cesium palladium(IV) bromide (Cs₂PdBr₆) in P3̄m1, no. 164 was studied in r2SCAN+rVV10, where its total magnetic moment per atom equals 0.00 μB/atom.
Sr₂Sb₂O₂Se₃ in C2/m, no. 12 was studied in DFT (r2SCAN), where its ρ equals 5.30 g/cm3, its formation energy with respect to competing phases equals -18 meV per atom and its cohesive energy equals 4.11 eV per atom.
Within DFT (r2SCAN), SrGaSn in P3m1, no. 156 is found to have a ρ of 5.30 g/cm3, a formation energy with respect to competing phases of 32 meV per atom, a cohesive energy of 3.23 eV per atom and an electronic density of states at the Fermi level N(EF) of 0.37 per eV per atom.
MgPd₂Sn in Cmcm, no. 63 was studied in DFT (r2SCAN), where its theoretical band gap equals 0.00 eV.
Within r2SCAN+D4, tungsten(IV) selenide (WSe₂) in P6̄m2, no. 187 is found to have an electron band mass of 0.64 mₑ.
sodium sulfocyanate (NaSCN) in R3m, no. 160 was studied in DFT (r2SCAN), where its total magnetic moment per atom equals 0.00 μB/atom.
BaIrSn3 in I4mm was studied in DFT (r2SCAN), where its ρ equals 8.54 g/cm3, its formation energy with respect to competing phases equals -38 meV per atom, its cohesive energy equals 4.37 eV per atom and its electronic density of states at the Fermi level N(EF) equals 0.34 per eV per atom.
Within r2SCAN, of the electrons alone, at long wavelengths, KPdTlAs₂ in Cmcm, no. 63 is found to have a birefringence magnitude of 1.442 and a n of 4.458.
Within DFT (r2SCAN), NaNb₃B₈ in Fmmm, no. 69 is found to have a total magnetic moment per atom of 0.00 μB/atom.
Within DFT (r2SCAN), Dy₂Pd₃PbBi in R3m, no. 160 is found to have a volume of 22.1 Å³ per atom.
Within DFT (r2SCAN), Bi(OH)F₂ in Cc, no. 9 is found to have a formation enthalpy of -1.89 eV per atom.
Within DFT (PBEsol), ThAl3 in P63/mmc is found to have a temperature coefficient of resistivity (TCR) due to electron-phonon scattering at room temperature of 0.38 % per K.
Ca₂Pt₂Cd in Immm, no. 71 was studied in DFT (PBEsol), where its electrical resistivity of a square nanowire 8 nm wide at room temperature equals 19.2 μΩ-cm.
TiGeO₄ in Pmn2₁, no. 31 was studied in hybrid DFT (HSE06), where its theoretical band gap equals 3.31 eV.
Within r2SCAN, of the electrons alone, at long wavelengths, 2H-LiTaSe₂ is found to have a n of 3.458 and a birefringence magnitude of 1.110.
RbCd3V3O11 in P21/c was studied in hybrid DFT (HSE06), where its theoretical lowest direct bandgap equals 4.60 eV.